| formula | symmetry | system | functional | result | experimental value |
|---|---|---|---|---|---|
| Ba3WO6 | Fm-3m | - | HSE06 | calculated smallest valence-to-conduction band separation at the same k-point 4.15 eV; D_calc 6.66 g cm⁻³ | - |
| U3BC3 | P4/mmm | - | r2SCAN | D_calc 12.75 g cm⁻³; energy above the convex hull of competing phases 23 meV per atom; cohesive energy E_c 6.84 eV per atom; N(E_F) 0.86 per eV per atom | - |
| NaInS2 | R-3m | - | HSE06 | calculated band gap 2.81 eV | band gap = 2.3 eV |
| O3-NaRhO2 | - | - | r2SCAN+rVV10 | magnetic moment 0.00 Bohr magnetons per atom | - |
| Rh8Hg2Cd3Sn3 | Pm-3m | - | r2SCAN | modulus of elasticity in shear 61 GPa; tensile modulus 163 GPa | - |
| 1T-PtS2 | - | - | r2SCAN+D4 | D_calc 7.58 g cm⁻³; energy above the convex hull of competing phases -87 meV per atom | density = 7.85 g/cm³ (300 K) |
| SrCaSi2N4 | I-4 | - | HSE06 | calculated band gap 5.00 eV | - |
| TlSbO2 | C2/c | - | r2SCAN+rVV10 | D_calc 7.47 g cm⁻³; cohesive energy E_c 3.93 eV per atom | - |
| BeBr2 | Ibam | - | HSE06 | calculated smallest valence-to-conduction band separation at the same k-point 6.65 eV | - |
| VPS3 | P-31m | species: O2 | r2SCAN+rVV10 | energy release (−ΔE) on reactive uptake of O2 5.94 eV per molecule; first-step O2 uptake by mass 9.0 % | - |
| CuAuS | Cmme | - | HSE06+D3 | average volume per atom 17.4 Å³ per atom | - |
| RbAgMnI4 | I-4 | - | r2SCAN+U | heat of formation -0.94 eV per atom | - |